Crystal  Case  Method  Remark  Result
pristine p(2×2)-reconstructed Ge(100) with buckled dimers  surface Ge atom (bonded to H and 3 Ge; 0.5 Å below the adsorbate-free surface's top heavy atom) beside the adsorbed product of the step H2O → OH* + H* (H2O dissociates at a bond to H), adsorption density 0.78 nm⁻²  r2SCAN ΔSCF on r2SCAN+rVV10 geometries  a 3p hole stands in for the 3d one; the product may have lower forms  Ge 3d5/2 core ionization energy (relative to the vacuum level of the surface with no adsorbate, calibrated using one experimental peak) 33.82 eV; Ge 3d5/2 BE shift from the substrate signal 0.02 eV; initial-state term of ΔE_B(Ge 3d5/2) relative to the substrate line -0.18 eV; final-state term of ΔE_B(Ge 3d5/2) relative to the substrate peak 0.20 eV
OH/H-terminated Si0.5Ge0.5(100) (OH on Si and H on Ge of each dimer, alternating sides along the row)  surface Ge atom (bonded to H and 2 Ge, and to Zn of the adsorbate; 1.4 Å below the adsorbate-free surface's top heavy atom) beside reacted ZnEt2 (split into C2H5Zn (on Ge and O) and C2H5 (on Si)), adsorption density 0.82 nm⁻²  PBEsol ΔSCF on r2SCAN+rVV10 geometries  its lab check passed, but had no case like this; one random arrangement of the alloy; a 3p hole stands in for the 3d one; other products may be lower  Ge 3d5/2 core ionization energy (relative to the vacuum level of the surface with no adsorbate, calibrated using one experimental peak) 33.32 eV; Ge 3d5/2 BE shift from the substrate signal -0.05 eV